Calculated properties

With r²SCAN + a Boltzmann size-effect model, we obtain for LuNi<sub>2</sub>Si<sub>2</sub> (I4/mmm, tetragonal) ((110) top surface, current in that plane and perpendicular to [1-11], single crystal with fully diffuse surfaces) (remark: not checked against measurements; its bulk resistivity comes from a calculation that missed its lab check) a square-wire resistivity at 295 K (5 nm wide) of 40.1 μΩ cm, a square-wire resistivity at 295 K (10 nm wide) of 29.0 μΩ cm and a square-wire resistivity at 295 K (20 nm wide) of 23.4 μΩ cm.

With RPBE + a Boltzmann size-effect model, we obtain for 4H-silver (averaged over orientations, single crystal with fully diffuse surfaces) (remark: not checked against measurements) a square-wire resistivity at 295 K (5 nm wide) of 19.6 μΩ cm, a square-wire resistivity at 295 K (10 nm wide) of 11.1 μΩ cm, a square-wire resistivity at 295 K (20 nm wide) of 6.70 μΩ cm and a square-wire resistivity at 295 K (50 nm wide) of 4.02 μΩ cm.

Calculations on gamma-titanium aluminide (P4/mmm, tetragonal) ((111) top surface, current along [1-10], single crystal with fully diffuse surfaces) with r²SCAN + a Boltzmann size-effect model (remark: not checked against measurements; its bulk resistivity comes from a calculation that missed its lab check) yield a square-wire resistivity at 295 K (5 nm wide) of 28.9 μΩ cm, a square-wire resistivity at 295 K (10 nm wide) of 21.4 μΩ cm and a square-wire resistivity at 295 K (20 nm wide) of 17.6 μΩ cm.

With r²SCAN + a Boltzmann size-effect model, we obtain for AgCa (Cmcm, orthorhombic) ((101) top surface, current in that plane and perpendicular to [10-1], single crystal with fully diffuse surfaces) (remark: not checked against measurements; its bulk resistivity comes from a calculation that missed its lab check) a square-wire resistivity at 295 K (5 nm wide) of 49.5 μΩ cm, a square-wire resistivity at 295 K (10 nm wide) of 32.0 μΩ cm and a square-wire resistivity at 295 K (20 nm wide) of 22.6 μΩ cm.

Calculations on D022 titanium trialuminide (I4/mmm, tetragonal) ((111) top surface, current in that plane and perpendicular to [1-10], single crystal with fully diffuse surfaces, D022 structure) with r²SCAN + a Boltzmann size-effect model (remark: not checked against measurements; its bulk resistivity comes from a calculation that missed its lab check) yield a square-wire resistivity at 295 K (5 nm wide) of 38.3 μΩ cm, a square-wire resistivity at 295 K (10 nm wide) of 24.1 μΩ cm and a square-wire resistivity at 295 K (20 nm wide) of 16.9 μΩ cm.

Calculations on NbRh<sub>3</sub> (P6<sub>3</sub>/mmc, hexagonal) ((10-10) top surface, current in that plane and perpendicular to [0001], single crystal with fully diffuse surfaces) with r²SCAN + a Boltzmann size-effect model (remark: not checked against measurements; its bulk resistivity comes from a calculation that missed its lab check) yield a square-wire resistivity at 295 K (5 nm wide) of 29.5 μΩ cm, a square-wire resistivity at 295 K (10 nm wide) of 20.4 μΩ cm and a square-wire resistivity at 295 K (20 nm wide) of 15.7 μΩ cm.

With r²SCAN + a Boltzmann size-effect model, we obtain for B20 AlPt (P2<sub>1</sub>3, cubic) (averaged over orientations, single crystal with fully diffuse surfaces) (remark: not checked against measurements; its bulk resistivity comes from a calculation that missed its lab check; leaves out conduction by topological surface states) a square-wire resistivity at 295 K (5 nm wide) of 96.8 μΩ cm, a square-wire resistivity at 295 K (10 nm wide) of 60.0 μΩ cm, a square-wire resistivity at 295 K (20 nm wide) of 41.0 μΩ cm and a square-wire resistivity at 295 K (50 nm wide) of 29.5 μΩ cm.

With PBEsol + a Boltzmann size-effect model, we obtain for dicopper antimonide (Cu<sub>2</sub>Sb) (P4/nmm, tetragonal) (averaged over orientations, single crystal with fully diffuse surfaces) (remark: not checked against measurements; its bulk resistivity comes from a calculation that missed its lab check) a square-wire resistivity at 295 K (5 nm wide) of 30.7 μΩ cm, a square-wire resistivity at 295 K (10 nm wide) of 19.8 μΩ cm, a square-wire resistivity at 295 K (20 nm wide) of 14.2 μΩ cm and a square-wire resistivity at 295 K (50 nm wide) of 10.9 μΩ cm.

Calculations on CrB-type vanadium monoboride (Cmcm, orthorhombic) ((010) top surface, current along [001], single crystal with fully diffuse surfaces) with r²SCAN + a Boltzmann size-effect model (remark: not checked against measurements; its bulk resistivity comes from a calculation that missed its lab check) yield a square-wire resistivity at 295 K (5 nm wide) of 31.3 μΩ cm, a square-wire resistivity at 295 K (10 nm wide) of 20.2 μΩ cm and a square-wire resistivity at 295 K (20 nm wide) of 14.4 μΩ cm.

With r²SCAN + a Boltzmann size-effect model, we obtain for B2 AlPd ((111) top surface, current along [10-1], single crystal with fully diffuse surfaces) (remark: not checked against measurements; its bulk resistivity comes from a calculation that missed its lab check) a square-wire resistivity at 295 K (5 nm wide) of 25.4 μΩ cm, a square-wire resistivity at 295 K (10 nm wide) of 16.4 μΩ cm and a square-wire resistivity at 295 K (20 nm wide) of 11.8 μΩ cm.

With r²SCAN + a Boltzmann size-effect model, we obtain for C15 ZrMo2 (Fd-3m) ((111) top surface, current in that plane and perpendicular to [10-1], single crystal with fully diffuse surfaces) (remark: not checked against measurements; its bulk resistivity comes from a calculation that missed its lab check) a square-wire resistivity at 295 K (5 nm wide) of 36.8 μΩ cm, a square-wire resistivity at 295 K (10 nm wide) of 24.5 μΩ cm and a square-wire resistivity at 295 K (20 nm wide) of 18.4 μΩ cm.

Calculations on α-aluminum (averaged over orientations, single crystal with fully diffuse surfaces) with PBEsol + a Boltzmann size-effect model (remark: not checked against measurements) yield a square-wire resistivity at 295 K (5 nm wide) of 12.1 μΩ cm, a square-wire resistivity at 295 K (10 nm wide) of 7.23 μΩ cm, a square-wire resistivity at 295 K (20 nm wide) of 4.75 μΩ cm and a square-wire resistivity at 295 K (50 nm wide) of 3.25 μΩ cm.

Calculations on CaNi<sub>2</sub>Si (P6<sub>3</sub>/mmc, hexagonal) ((0001) top surface, current along [11-20], single crystal with fully diffuse surfaces) with r²SCAN + a Boltzmann size-effect model (remark: not checked against measurements; its bulk resistivity comes from a calculation that missed its lab check) yield a square-wire resistivity at 295 K (5 nm wide) of 20.6 μΩ cm, a square-wire resistivity at 295 K (10 nm wide) of 14.3 μΩ cm and a square-wire resistivity at 295 K (20 nm wide) of 11.2 μΩ cm.

With r²SCAN + a Boltzmann size-effect model, we obtain for S-Al<sub>2</sub>CuMg ((101) top surface, current along [10-1], single crystal with fully diffuse surfaces) (remark: not checked against measurements; its bulk resistivity comes from a calculation that missed its lab check) a square-wire resistivity at 295 K (5 nm wide) of 25.9 μΩ cm, a square-wire resistivity at 295 K (10 nm wide) of 15.7 μΩ cm and a square-wire resistivity at 295 K (20 nm wide) of 10.4 μΩ cm.

With r²SCAN + a Boltzmann size-effect model, we obtain for CdCu<sub>2</sub> Laves phase (P6<sub>3</sub>/mmc, hexagonal) ((11-20) top surface, current along [0001], single crystal with fully diffuse surfaces) (remark: not checked against measurements; its bulk resistivity comes from a calculation that missed its lab check) a square-wire resistivity at 295 K (5 nm wide) of 30.4 μΩ cm, a square-wire resistivity at 295 K (10 nm wide) of 19.2 μΩ cm and a square-wire resistivity at 295 K (20 nm wide) of 13.5 μΩ cm.

Calculations on Li2AuIn (F-43m) ((110) top surface, current in that plane and perpendicular to [1-10], single crystal with fully diffuse surfaces) with r²SCAN + a Boltzmann size-effect model (remark: not checked against measurements; its bulk resistivity comes from a calculation that missed its lab check) yield a square-wire resistivity at 295 K (5 nm wide) of 28.9 μΩ cm, a square-wire resistivity at 295 K (10 nm wide) of 18.8 μΩ cm and a square-wire resistivity at 295 K (20 nm wide) of 13.7 μΩ cm.